First-principles data

When an adlayer of TiCp on Al-terminated Al3Ti(110) (simulation cell of 1.4 nm² in the surface plane) is calculated with rev-vdW-DF2 (remark: not checked against measurements), the adsorbate formation energy averaged over the layer, 0.7 nm⁻², with chemical potentials set by Ti(s), CH₄(g) and H₂(g) is 3.97 eV, the adsorbate formation energy averaged over the layer, 2.1 nm⁻², with chemical potentials set by Ti(s), CH₄(g) and H₂(g) is 3.98 eV, the adsorbate formation energy averaged over the layer, 2.9 nm⁻², with chemical potentials set by Ti(s), CH₄(g) and H₂(g) is 3.98 eV and the adsorbate formation energy averaged over the layer, 3.6 nm⁻², with chemical potentials set by Ti(s), CH₄(g) and H₂(g) is 4.18 eV.
When an adlayer of atomic F on Si-terminated ZrSi2(021) (axes c < a < b) (0.92 nm² cell) is calculated with RPBE//rev-vdW-DF2 (remark: not checked against measurements; lies above a mixture of thinner and denser layers in rev-vdW-DF2), the E_f per adsorbate at 4.4 nm⁻² (average, referenced to F₂(g)) is -3.79 eV.
When an adlayer of HCOO on W(110) (1.14 nm² cell) is calculated with r²SCAN+rVV10//rev-vdW-DF2 (remark: a forced packing, past saturation), the mean formation energy per adsorbate at 9.7 per nm², referenced to H₂O(g), CH₄(g) and H₂(g) is 0.67 eV, the mean formation energy per adsorbate at 10.5 per nm², referenced to H₂O(g), CH₄(g) and H₂(g) is 0.91 eV and the mean formation energy per adsorbate at 11.4 per nm², referenced to H₂O(g), CH₄(g) and H₂(g) is 1.24 eV.
When CHC* on Ru/Si-terminated RuSi(110) (CsCl-type) (simulation cell of 0.97 nm² in the surface plane) is calculated with optB88-vdW//rev-vdW-DF2 (remark: not checked against measurements; the surface itself rearranges; at best metastable in rev-vdW-DF2), the mean energy of formation per adsorbate from CH₄(g) and H₂(g) at 9.3 per nm² is 3.84 eV.
We ran optB88-vdW//rev-vdW-DF2 on an adlayer of atomic Si on Si-terminated CoSi2(111) (1.12 nm² cell) (remark: not checked against measurements; lies above a mixture of thinner and denser layers in rev-vdW-DF2) and found that its mean energy of formation per adsorbate from SiH₄(g) and H₂(g) at 2.7 per nm² is -0.01 eV, its mean energy of formation per adsorbate from SiH₄(g) and H₂(g) at 5.4 per nm² is 0.03 eV, its mean energy of formation per adsorbate from SiH₄(g) and H₂(g) at 8.1 per nm² is -0.05 eV, its mean energy of formation per adsorbate from SiH₄(g) and H₂(g) at 10.8 per nm² is -0.10 eV and its mean energy of formation per adsorbate from SiH₄(g) and H₂(g) at 13.5 per nm² is -0.15 eV.
We ran r²SCAN+rVV10//rev-vdW-DF2 on atomic N adlayer on Si-terminated NiSi₂(111) (simulation cell of 1.15 nm² in the surface plane) (remark: not checked against measurements; the surface itself rearranges; at best metastable in rev-vdW-DF2; lies above a mixture of thinner and denser layers in rev-vdW-DF2; may be far too high, as forms that rebuild the surface were set aside) and found that its E_f per adsorbate at 5.2 nm⁻² (average, referenced to N₂(g)) is 0.26 eV.
We ran r²SCAN+rVV10//rev-vdW-DF2 on an adlayer of atomic Mo on Mo/Si-terminated tetragonal MoSi2(110) (simulation cell of 1.25 nm² in the surface plane) (remark: not checked against measurements) and found that its adsorbate formation energy averaged over the layer, 0.8 nm⁻², taking Mo(s) as the zero of energy for Mo is 2.04 eV and its adsorbate formation energy averaged over the layer, 16.8 nm⁻², taking Mo(s) as the zero of energy for Mo is 0.73 eV.
When NH₂ adlayer/TiSi(210) (Si-terminated, b < c < a) (simulation cell of 0.97 nm² in the surface plane) is calculated with r²SCAN+rVV10//rev-vdW-DF2 (remark: not checked against measurements; the surface itself rearranges; at best metastable in rev-vdW-DF2), the mean energy of formation per adsorbate from NH₃(g) and H₂(g) at 14.4 per nm² is -0.13 eV.
When N-covered Ru(0001) surface (atomic N adlayer) (simulation cell of 1.02 nm² in the surface plane) is calculated with rev-vdW-DF2, the E_f per adsorbate at 13.8 nm⁻² (average, referenced to N₂(g)) is -0.03 eV and the E_f per adsorbate at 15.7 nm⁻² (average, referenced to N₂(g)) is 0.21 eV.
When an adlayer of EtCp on Rh(211) (1.78 nm² cell) is calculated with r²SCAN+rVV10//rev-vdW-DF2 (remark: not checked against measurements; a forced packing, past saturation; the slab's lower magnetic state isn't used), the mean energy of formation per adsorbate from CH₄(g) and H₂(g) at 3.9 per nm² is 6.49 eV.
We ran r²SCAN+rVV10//rev-vdW-DF2 on CN-covered Ni/Si-terminated NiSi(010) (b < a < c setting) (simulation cell of 1.16 nm² in the surface plane) (remark: not checked against measurements; the surface itself rearranges) and found that its mean formation energy per adsorbate at 3.5 per nm², referenced to CH₄(g), NH₃(g) and H₂(g) is 2.23 eV.
When an adlayer of MoCp on Mo(111) (simulation cell of 1.2 nm² in the surface plane) is calculated with RPBE//rev-vdW-DF2 (remark: not checked against measurements), the adsorbate formation energy averaged over the layer, 0.8 nm⁻², with chemical potentials set by Mo(s), CH₄(g) and H₂(g) is 4.63 eV, the adsorbate formation energy averaged over the layer, 1.7 nm⁻², with chemical potentials set by Mo(s), CH₄(g) and H₂(g) is 4.83 eV, the adsorbate formation energy averaged over the layer, 2.5 nm⁻², with chemical potentials set by Mo(s), CH₄(g) and H₂(g) is 5.14 eV and the adsorbate formation energy averaged over the layer, 3.3 nm⁻², with chemical potentials set by Mo(s), CH₄(g) and H₂(g) is 5.31 eV.
When an adlayer of atomic Br on Si/Ti-terminated C54-TiSi2(131) (axes a < b < c) (1.11 nm² cell) is calculated with RPBE//rev-vdW-DF2 (remark: not checked against measurements; the surface itself rearranges), the E_f per adsorbate at 10.9 nm⁻² (average, referenced to Br₂(g)) is -0.78 eV.
When Al-covered Cu(111) surface (atomic Al adlayer) (simulation cell of 0.9 nm² in the surface plane) is calculated with rev-vdW-DF2 (remark: not checked against measurements; lies above a mixture of thinner and denser layers in rev-vdW-DF2), the adsorbate formation energy averaged over the layer, 4.4 nm⁻², taking Al(s) as the zero of energy for Al is -0.08 eV, the adsorbate formation energy averaged over the layer, 6.7 nm⁻², taking Al(s) as the zero of energy for Al is -0.22 eV, the adsorbate formation energy averaged over the layer, 8.9 nm⁻², taking Al(s) as the zero of energy for Al is -0.25 eV and the adsorbate formation energy averaged over the layer, 11.1 nm⁻², taking Al(s) as the zero of energy for Al is -0.34 eV.
When an adlayer of Cp on Si-terminated HfSi(210) (axes b < c < a) (simulation cell of 2.14 nm² in the surface plane) is calculated with optB88-vdW//rev-vdW-DF2 (remark: not checked against measurements), the mean energy of formation per adsorbate from CH₄(g) and H₂(g) at 3.3 per nm² is 4.55 eV and the mean energy of formation per adsorbate from CH₄(g) and H₂(g) at 3.7 per nm² is 4.61 eV.
When an adlayer of CN on Al-terminated Al3Ta(110) (1.4 nm² cell) is calculated with rev-vdW-DF2 (remark: not checked against measurements; the surface itself rearranges; may be far too high, as forms that rebuild the surface were set aside), the mean formation energy per adsorbate at 7.2 per nm², referenced to CH₄(g), NH₃(g) and H₂(g) is 2.13 eV.
When an adlayer of Al(CH3) on Al-terminated RuAl(100) (1.07 nm² cell) is calculated with optB88-vdW//rev-vdW-DF2 (remark: not checked against measurements; at best metastable in rev-vdW-DF2), the adsorbate formation energy averaged over the layer, 11.2 nm⁻², with chemical potentials set by Al(s), CH₄(g) and H₂(g) is 0.70 eV.
When an adlayer of PtCp on Si-terminated PtSi(011) (axes b < a < c) (simulation cell of 1.58 nm² in the surface plane) is calculated with rev-vdW-DF2 (remark: not checked against measurements; the surface itself rearranges), the adsorbate formation energy averaged over the layer, 3.8 nm⁻², with chemical potentials set by Pt(s), CH₄(g) and H₂(g) is 5.30 eV and the adsorbate formation energy averaged over the layer, 4.4 nm⁻², with chemical potentials set by Pt(s), CH₄(g) and H₂(g) is 5.47 eV.
We ran optB88-vdW//rev-vdW-DF2 on an adlayer of atomic Cl on Si-terminated NbSi2(10-12) (1.53 nm² cell) (remark: not checked against measurements; the surface itself rearranges; may be far too high, as forms that rebuild the surface were set aside) and found that its E_f per adsorbate at 12.4 nm⁻² (average, referenced to Cl₂(g)) is -1.60 eV.
When the (0001) facet of Ti₅Si₃, Si/Ti-terminated, with adsorbed CH (simulation cell of 1.44 nm² in the surface plane) is calculated with optB88-vdW//rev-vdW-DF2 (remark: not checked against measurements; its magnetic state may differ from rev-vdW-DF2's), the mean energy of formation per adsorbate from CH₄(g) and H₂(g) at 2.1 per nm² is 0.30 eV.
We ran optB88-vdW//rev-vdW-DF2 on the (110) facet of CoAl, Al/Co-terminated, with adsorbed C₂H₅ (simulation cell of 0.91 nm² in the surface plane) (remark: not checked against measurements) and found that its mean energy of formation per adsorbate from CH₄(g) and H₂(g) at 7.7 per nm² is 1.50 eV and its mean energy of formation per adsorbate from CH₄(g) and H₂(g) at 8.8 per nm² is 1.73 eV.
When an adlayer of atomic O on Al/Rh-terminated RhAl(110) (1.01 nm² cell) is calculated with rev-vdW-DF2 (remark: not checked against measurements; the surface itself rearranges), the E_f per adsorbate at 8.9 nm⁻² (average, referenced to O₂(g)) is -3.02 eV, the E_f per adsorbate at 9.9 nm⁻² (average, referenced to O₂(g)) is -2.98 eV and the E_f per adsorbate at 11.9 nm⁻² (average, referenced to O₂(g)) is -2.83 eV.
When adsorbed N atoms on the Si-terminated RhSi(011) facet, MnP prototype, axis order b < a < c (simulation cell of 1.58 nm² in the surface plane) is calculated with RPBE//rev-vdW-DF2 (remark: not checked against measurements; the surface itself rearranges; lies above a mixture of thinner and denser layers in rev-vdW-DF2), the E_f per adsorbate at 2.5 nm⁻² (average, referenced to N₂(g)) is 1.02 eV and the E_f per adsorbate at 5.1 nm⁻² (average, referenced to N₂(g)) is 0.99 eV.
We ran RPBE//rev-vdW-DF2 on an adlayer of Cp on Sc/Si-terminated ScSi(010) (axes c < a < b) (simulation cell of 1.6 nm² in the surface plane) (remark: not checked against measurements; at best metastable in rev-vdW-DF2; a forced packing, past saturation) and found that its mean energy of formation per adsorbate from CH₄(g) and H₂(g) at 6.9 per nm² is 8.05 eV.